Computed values

formula; system; method; remark; result
amorphous Ga-Zn oxide (Ga:Zn = 2:1); "O atom (bonded to 2 Ga and 2 Zn; 3.14 Å from the defect) at interstitial H (charge -1; as H on metal; nearest metals Zn at 1.6 Å, Zn at 1.7 Å, Zn at 2.8 Å, Ga at 3.0 Å and Zn at 3.1 Å)"; HSE06 on r2SCAN geometries; "such values missed their lab check; a learned potential made the glass; usually not the lowest form at this charge"; C_Q (e²qQ/h) of ¹⁷O 2.77 MHz
amorphous Ga-Zn mixed oxide with a molar Ga-to-Zn ratio of 5:1; "O atom (bonded to 1 Ga and 2 Zn; 3.24 Å from the defect) at interstitial H (charge -1; as a hydroxyl; nearest metals Ga at 2.3 Å, Ga at 2.4 Å, Ga at 2.4 Å, Zn at 2.7 Å and Ga at 3.1 Å)"; DFT-r2SCAN; "such values missed their lab check; a learned potential made the glass; metals trap two of the electrons; includes a lasting rearrangement of the glass"; "C_Q (e²qQ/h) of ¹⁷O 5.02 MHz; asymmetry parameter η of the electric field gradient tensor 0.65"
amorphous In-Ga-Zn-O (In:Ga:Zn = 2:1:2); "O atom (bonded to 2 In and 2 Zn; to 1 In and 2 Zn without the defect; 2.72 Å from the defect) at interstitial H (charge -1; as H on metal; nearest metals Zn at 1.7 Å, Zn at 1.7 Å, In at 3.2 Å, In at 3.2 Å and Zn at 3.5 Å)"; HSE06 on r2SCAN geometries; "such values missed their lab check; a learned potential made the glass; usually not the lowest form at this charge"; C_Q (e²qQ/h) of ¹⁷O -2.12 MHz
amorphous In-Ga mixed oxide with a molar In-to-Ga ratio of 3:1; "O atom (bonded to 2 In and 1 Ga; 3.31 Å from the defect) at an O vacancy with one H 3.2 Å away (charge -1; as H on metal; the missing O was bonded to 4 In; the metals nearest to the vacant site are In at 1.8 Å, In at 1.8 Å, In at 2.4 Å, In at 3.8 Å and In at 3.8 Å)"; LAK on r2SCAN geometries; "such values missed their lab check; a learned potential made the glass; metals trap two of the electrons, and in HSE06 such forms are almost never as stable as charge +1"; C_Q (e²qQ/h) of ¹⁷O 5.01 MHz
amorphous In-Ga-Zn-O (In:Ga:Zn = 2:3:1); O atom (bonded to 1 In and 2 Ga at 1.86 to 2.24 Å), pristine structure from quench run 3; LAK on r2SCAN geometries; "such values missed their lab check; a learned potential made the glass"; C_Q (e²qQ/h) of ¹⁷O 4.65 MHz
amorphous In-Zn oxide (In:Zn = 2:1); "O atom (bonded to 3 In and 1 Zn; 3.57 Å from the defect) (the higher in coupling of 2 such) at an O vacancy (charge +2; the missing O was bonded to 3 In; nearest metals In at 2.0 Å, In at 2.5 Å, In at 3.4 Å, In at 3.5 Å and In at 3.7 Å)"; DFT-r2SCAN; "such values missed their lab check; a learned potential made the glass"; "C_Q (e²qQ/h) of ¹⁷O 3.53 MHz; asymmetry parameter η of the electric field gradient tensor 0.45"
amorphous In-Ga-Zn-O (In:Ga:Zn = 3:2:1); O atom (bonded to 1 In, 1 Ga and 2 Zn at 1.89 to 2.13 Å), pristine structure from quench run 8; LAK on r2SCAN geometries; "such values missed their lab check; a learned potential made the glass"; C_Q (e²qQ/h) of ¹⁷O 2.39 MHz
InGaZnO4 in the amorphous phase; "O atom (bonded to 1 In and 3 Zn; 3.87 Å from the defect) at an O vacancy (charge +2; the missing O was bonded to 3 In; nearest metals In at 2.1 Å, In at 2.2 Å, In at 2.4 Å, Ga at 3.2 Å and In at 3.3 Å)"; LAK on r2SCAN geometries; "such values missed their lab check; a learned potential made the glass"; C_Q (e²qQ/h) of ¹⁷O -2.40 MHz
amorphous In-Ga mixed oxide with a molar In-to-Ga ratio of 1:1; "O atom (bonded to 1 In and 2 Ga; 2.92 Å from the defect) at an O vacancy (charge 0; the missing O was bonded to 1 In and 2 Ga; nearest metals Ga at 1.5 Å, Ga at 1.7 Å, In at 2.3 Å, In at 3.5 Å and In at 3.6 Å)"; HSE06 on r2SCAN geometries; "such values missed their lab check; a learned potential made the glass"; C_Q (e²qQ/h) of ¹⁷O 4.44 MHz
amorphous In-Ga-Zn-O (In:Ga:Zn = 1:4:1); O atom (bonded to 3 Ga at 1.86 to 1.88 Å), pristine structure from quench run 6; LAK on r2SCAN geometries; "such values missed their lab check; a learned potential made the glass"; C_Q (e²qQ/h) of ¹⁷O 5.97 MHz
amorphous In-Ga-Zn-O (In:Ga:Zn = 1:3:6); "O atom (bonded to 1 Ga and 3 Zn; 3.43 Å from the defect) at interstitial H (charge -1; as a hydroxyl; nearest metals Ga at 2.3 Å, Zn at 2.3 Å, Zn at 2.6 Å, Zn at 2.7 Å and Zn at 2.8 Å)"; DFT-r2SCAN; "such values missed their lab check; a learned potential made the glass; metals trap two of the electrons, and in HSE06 such forms are almost never as stable as charge +1"; "C_Q (e²qQ/h) of ¹⁷O 2.53 MHz; asymmetry parameter η of the electric field gradient tensor 0.49"
amorphous In-Ga-Zn-O (In:Ga:Zn = 1:1:2); "O atom (bonded to 1 In, 2 Ga and 1 Zn; to 1 In and 2 Ga without the defect; 3.40 Å from the defect) at an O vacancy holding one H (charge -1; as H on metal; the missing O was bonded to 1 In, 1 Ga and 2 Zn; nearest metals In at 1.7 Å, Zn at 2.1 Å, Zn at 2.2 Å, Ga at 2.6 Å and Ga at 3.5 Å)"; LAK on r2SCAN geometries; "such values missed their lab check; a learned potential made the glass; metals trap two of the electrons, and in HSE06 such forms are almost never as stable as charge +1"; C_Q (e²qQ/h) of ¹⁷O 2.79 MHz
amorphous In-Zn mixed oxide with a molar In-to-Zn ratio of 1:5; O atom (bonded to 1 In and 3 Zn at 1.95 to 2.22 Å), pristine structure from quench run 3; LAK on r2SCAN geometries; "such values missed their lab check; a learned potential made the glass"; C_Q (e²qQ/h) of ¹⁷O -2.01 MHz
amorphous In-Zn mixed oxide with a molar In-to-Zn ratio of 1:3; "O atom (bonded to 2 In and 2 Zn; 3.71 Å from the defect) at interstitial H (charge -1; as a hydroxyl; nearest metals Zn at 2.5 Å, Zn at 2.6 Å, Zn at 2.7 Å, Zn at 2.7 Å and In at 2.9 Å)"; HSE06 on r2SCAN geometries; "such values missed their lab check; a learned potential made the glass; it may ionize in a larger cell; metals trap two of the electrons, and in HSE06 such forms are almost never as stable as charge +1; includes a lasting rearrangement of the glass"; C_Q (e²qQ/h) of ¹⁷O -2.53 MHz
amorphous In-Ga-Zn-O (In:Ga:Zn = 1:3:2); "O atom (bonded to 1 In, 1 Ga and 2 Zn; 3.18 Å from the defect) at an O vacancy (charge +2; the missing O was bonded to 1 In and 2 Ga; nearest metals Ga at 2.4 Å, In at 2.5 Å, Ga at 2.5 Å, Zn at 2.9 Å and Zn at 3.3 Å)"; LAK on r2SCAN geometries; "such values missed their lab check; a learned potential made the glass"; C_Q (e²qQ/h) of ¹⁷O 2.14 MHz
amorphous In-Ga-Zn-O (In:Ga:Zn = 1:2:1); "O atom (bonded to 2 In and 1 Zn; to 3 In and 1 Zn without the defect; 3.76 Å from the defect) at interstitial H (charge -1; as a hydroxyl; nearest metals In at 2.6 Å, In at 2.6 Å, Ga at 2.7 Å, Ga at 2.8 Å and Ga at 3.0 Å)"; LAK on r2SCAN geometries; "such values missed their lab check; a learned potential made the glass; metals trap two of the electrons, and in HSE06 such forms are almost never as stable as charge +1; includes a lasting rearrangement of the glass"; C_Q (e²qQ/h) of ¹⁷O 5.03 MHz